First-principles data

RbK2PuBr6 (space group #14) by r²SCAN+U => electron occupation of the 4p subshell per rubidium atom 6.0, normalized first moment of the occupied Rb 4p projected density of states about the VBM -10.03 eV, electron occupation of the 3p subshell per potassium atom 6.0, normalized first moment of the occupied K 3p projected density of states about the VBM -12.93 eV, electron occupation of the 6d subshell per plutonium atom 1.9, electron occupation of the 5f subshell per plutonium atom 5.2
TlGaNpBr6 (space group #102) by r²SCAN+U => electron occupation of the 6s subshell per thallium atom 2.0, normalized first moment of the occupied Tl 6s projected density of states about the VBM -3.79 eV, electron occupation of the 6p subshell per thallium atom 0.7, electron occupation of the 4s subshell per gallium atom 1.9, normalized first moment of the occupied Ga 4s projected density of states about the VBM -3.02 eV, electron occupation of the 4p subshell per gallium atom 0.9
Hg2SeBrCl (space group #12) by r²SCAN+rVV10 => electron occupation of the 5d subshell per mercury atom 9.9, normalized first moment of the occupied Hg 5d projected density of states about the VBM -5.98 eV, electron occupation of the 4p subshell per selenium atom 4.7, normalized first moment of the occupied Se 4p projected density of states about the VBM -1.97 eV, electron occupation of the 4p subshell per bromine atom 5.6, normalized first moment of the occupied Br 4p projected density of states about the VBM -1.71 eV
Ba3FeSn2O9 (space group #164) by r²SCAN+U => electron occupation of the 5p subshell per tin atom 0.9, centre of gravity of the occupied Sn 5p states with respect to the Fermi energy -4.15 eV, electron occupation of the 2p subshell per oxygen atom 5.2, centre of gravity of the occupied O 2p states with respect to the Fermi energy -1.97 eV
NiSbO(PO4)2 (space group Pnma) by r²SCAN+U => electron occupation of the 3d subshell per nickel atom 8.0, normalized first moment of the occupied Ni 3d projected density of states about the VBM -3.19 eV, electron occupation of the 5s subshell per antimony atom 0.7, normalized first moment of the occupied Sb 5s projected density of states about the VBM -9.35 eV, electron occupation of the 5p subshell per antimony atom 1.1, normalized first moment of the occupied Sb 5p projected density of states about the VBM -6.07 eV
Li4Pa3PuS8 (space group #166) by r2SCAN => electron occupation of the 6d subshell per protactinium atom 2.6, electron occupation of the 5f subshell per protactinium atom 1.8, normalized first moment of the occupied Pa 5f projected density of states about the VBM -1.41 eV, electron occupation of the 6d subshell per plutonium atom 2.1, electron occupation of the 5f subshell per plutonium atom 5.5, normalized first moment of the occupied Pu 5f projected density of states about the VBM -0.92 eV
La2OSe2 (space group #14) by r2SCAN => electron occupation of the 5d subshell per lanthanum atom 1.5, normalized first moment of the occupied La 5d projected density of states about the VBM -2.59 eV, electron occupation of the 4f subshell per lanthanum atom 0.2, normalized first moment of the occupied La 4f projected density of states about the VBM -1.63 eV, electron occupation of the 2p subshell per oxygen atom 4.7, normalized first moment of the occupied O 2p projected density of states about the VBM -2.86 eV
trirutile-type Li2MoF6 by r²SCAN+U => electron occupation of the 4d subshell per molybdenum atom 3.4, normalized first moment of the occupied Mo 4d projected density of states about the VBM -3.86 eV, electron occupation of the 2p subshell per fluorine atom 5.6, normalized first moment of the occupied F 2p projected density of states about the VBM -4.27 eV
Na2ScInBr6 (space group #146) by r²SCAN+rVV10 => electron occupation of the 3d subshell per scandium atom 1.5, electron occupation of the 5s subshell per indium atom 1.9, normalized first moment of the occupied In 5s projected density of states about the VBM -2.25 eV, electron occupation of the 5p subshell per indium atom 0.8, electron occupation of the 4p subshell per bromine atom 5.5, normalized first moment of the occupied Br 4p projected density of states about the VBM -2.40 eV
FeSnWO6 (space group #15) by r²SCAN+U => electron occupation of the 3d subshell per iron atom 6.1, normalized first moment of the occupied Fe 3d projected density of states about the VBM -3.60 eV, electron occupation of the 5s subshell per tin atom 0.6, normalized first moment of the occupied Sn 5s projected density of states about the VBM -8.36 eV, electron occupation of the 5p subshell per tin atom 0.8, normalized first moment of the occupied Sn 5p projected density of states about the VBM -5.97 eV
Fe(BF4)F (space group #15) by r²SCAN+U => electron occupation of the 3d subshell per iron atom 6.1, normalized first moment of the occupied Fe 3d projected density of states about the VBM -3.04 eV, electron occupation of the 2p subshell per boron atom 0.8, normalized first moment of the occupied B 2p projected density of states about the VBM -8.21 eV, electron occupation of the 2p subshell per fluorine atom 5.6, normalized first moment of the occupied F 2p projected density of states about the VBM -5.66 eV
Cs2Ag2Cl5 (space group #123) by r²SCAN+rVV10 => electron occupation of the 5p subshell per cesium atom 6.0, centre of gravity of the occupied Cs 5p states with respect to the Fermi energy -6.94 eV, electron occupation of the 4d subshell per silver atom 9.7, centre of gravity of the occupied Ag 4d states with respect to the Fermi energy -2.95 eV, electron occupation of the 3p subshell per chlorine atom 5.6, centre of gravity of the occupied Cl 3p states with respect to the Fermi energy -2.33 eV
TlYTe2O8 (space group #15) by r2SCAN => electron occupation of the 5s subshell per tellurium atom 0.7, normalized first moment of the occupied Te 5s projected density of states about the VBM -10.25 eV, electron occupation of the 5p subshell per tellurium atom 1.3, normalized first moment of the occupied Te 5p projected density of states about the VBM -6.05 eV, electron occupation of the 2p subshell per oxygen atom 5.0, normalized first moment of the occupied O 2p projected density of states about the VBM -3.01 eV
LiRhZnSn (space group #216) by r2SCAN => electron occupation of the 5p subshell per tin atom 3.3, centre of gravity of the occupied Sn 5p states with respect to the Fermi energy -3.47 eV
NdIrH6 (space group #166) by r2SCAN => electron occupation of the 5d subshell per neodymium atom 1.7, normalized first moment of the occupied Nd 5d projected density of states about the VBM -2.96 eV, electron occupation of the 5d subshell per iridium atom 8.0, normalized first moment of the occupied Ir 5d projected density of states about the VBM -2.25 eV, electron occupation of the 1s subshell per hydrogen atom 1.2, normalized first moment of the occupied H 1s projected density of states about the VBM -3.56 eV
Cs3(HSeO4)(SeO4) (space group #11) by r2SCAN => electron occupation of the 2p subshell per oxygen atom 4.9, normalized first moment of the occupied O 2p projected density of states about the VBM -1.93 eV
BaNi2In2 (space group #12) by r2SCAN => electron occupation of the 5p subshell per indium atom 2.4, centre of gravity of the occupied In 5p states with respect to the Fermi energy -2.54 eV
La6Ag2C (space group #14) by r2SCAN => electron occupation of the 2p subshell per carbon atom 3.0, centre of gravity of the occupied C 2p states with respect to the Fermi energy -2.10 eV
BaMgRuIn2 (space group P4/mmm) by r2SCAN => electron occupation of the 5p subshell per indium atom 2.4, centre of gravity of the occupied In 5p states with respect to the Fermi energy -2.16 eV
La3MnWO6S3 (space group P63/m) by r2SCAN => electron occupation of the 5d subshell per lanthanum atom 1.2, normalized first moment of the occupied La 5d projected density of states about the VBM -4.09 eV, electron occupation of the 4f subshell per lanthanum atom 0.2, normalized first moment of the occupied La 4f projected density of states about the VBM -3.08 eV, electron occupation of the 3d subshell per manganese atom 5.3, normalized first moment of the occupied Mn 3d projected density of states about the VBM -3.45 eV
Ba2LaS3 (space group #12) by r²SCAN+rVV10 => electron occupation of the 5p subshell per barium atom 6.0, centre of gravity of the occupied Ba 5p states with respect to the Fermi energy -14.21 eV, electron occupation of the 5d subshell per lanthanum atom 2.0, electron occupation of the 4f subshell per lanthanum atom 0.2, centre of gravity of the occupied La 4f states with respect to the Fermi energy -3.27 eV, electron occupation of the 3p subshell per sulfur atom 5.1
AgTi4S8 (space group R-3m) by r2SCAN => electron occupation of the 4d subshell per silver atom 9.8, centre of gravity of the occupied Ag 4d states with respect to the Fermi energy -3.78 eV, electron occupation of the 3d subshell per titanium atom 2.6, electron occupation of the 3p subshell per sulfur atom 4.6, centre of gravity of the occupied S 3p states with respect to the Fermi energy -3.57 eV
C4H10NO5P (space group #2) by r²SCAN+rVV10 => electron occupation of the 2p subshell per carbon atom 2.7, normalized first moment of the occupied C 2p projected density of states about the VBM -4.35 eV, electron occupation of the 1s subshell per hydrogen atom 0.7, normalized first moment of the occupied H 1s projected density of states about the VBM -4.88 eV, electron occupation of the 3p subshell per phosphorus atom 1.2, normalized first moment of the occupied P 3p projected density of states about the VBM -5.74 eV
V12CrSi3 (space group #47) by r2SCAN => electron occupation of the 3d subshell per vanadium atom 4.0, centre of gravity of the occupied V 3d states with respect to the Fermi energy -1.58 eV, electron occupation of the 3d subshell per chromium atom 5.2, centre of gravity of the occupied Cr 3d states with respect to the Fermi energy -1.77 eV, electron occupation of the 3p subshell per silicon atom 3.2, centre of gravity of the occupied Si 3p states with respect to the Fermi energy -3.60 eV
Na2Cu2NpSe4 (space group #12) by r2SCAN => electron occupation of the 3d subshell per copper atom 9.7, normalized first moment of the occupied Cu 3d projected density of states about the VBM -2.22 eV, electron occupation of the 6d subshell per neptunium atom 2.4, electron occupation of the 5f subshell per neptunium atom 4.0, normalized first moment of the occupied Np 5f projected density of states about the VBM -1.26 eV, electron occupation of the 4p subshell per selenium atom 4.8
Ba2V2OSe2F2 (space group #139) by r2SCAN => electron occupation of the 4p subshell per selenium atom 5.0, normalized first moment of the occupied Se 4p projected density of states about the VBM -4.21 eV, electron occupation of the 2p subshell per fluorine atom 5.7, normalized first moment of the occupied F 2p projected density of states about the VBM -6.55 eV
Ba3LuYS6 (space group #167) by r²SCAN+rVV10 => electron occupation of the 3p subshell per sulfur atom 5.1, normalized first moment of the occupied S 3p projected density of states about the VBM -1.45 eV
Fe6AlB2 (space group #71) by r2SCAN => electron occupation of the 3d subshell per iron atom 6.8, centre of gravity of the occupied Fe 3d states with respect to the Fermi energy -2.89 eV, electron occupation of the 3p subshell per aluminum atom 2.5, centre of gravity of the occupied Al 3p states with respect to the Fermi energy -4.13 eV, electron occupation of the 2p subshell per boron atom 2.8, centre of gravity of the occupied B 2p states with respect to the Fermi energy -4.95 eV
UCo3 (space group #166) by r2SCAN => electron occupation of the 6d subshell per uranium atom 3.3, centre of gravity of the occupied U 6d states with respect to the Fermi energy -3.20 eV, electron occupation of the 5f subshell per uranium atom 2.9, centre of gravity of the occupied U 5f states with respect to the Fermi energy -1.20 eV, electron occupation of the 3d subshell per cobalt atom 7.7, centre of gravity of the occupied Co 3d states with respect to the Fermi energy -2.53 eV
Ta2O5 (space group #5) by r2SCAN => electron occupation of the 5d subshell per tantalum atom 2.3, normalized first moment of the occupied Ta 5d projected density of states about the VBM -4.15 eV, electron occupation of the 2p subshell per oxygen atom 4.8, normalized first moment of the occupied O 2p projected density of states about the VBM -3.00 eV
C15H14FNO4 (space group Pc) by r²SCAN+rVV10 => electron occupation of the 2p subshell per nitrogen atom 3.4, normalized first moment of the occupied N 2p projected density of states about the VBM -5.52 eV, electron occupation of the 2p subshell per fluorine atom 5.3, normalized first moment of the occupied F 2p projected density of states about the VBM -5.40 eV
Ba2Mg4GeSi3 (space group #115) by r2SCAN => electron occupation of the 3p subshell per silicon atom 4.1, centre of gravity of the occupied Si 3p states with respect to the Fermi energy -1.68 eV